Simulation summary

crystal & case & method & r(Rh-Br) (center to ligand) [Å] & smallest angle between two Rh–Br bonds at the same Rh atom [degrees] & max. bond angle Br-Rh-Br [degrees] \\
\hline
gaseous RhBr4⁺ & singlet, cation of: rhodium tetrabromide & ωB97X-D3(BJ) & 2.252 & 109 & 110 \\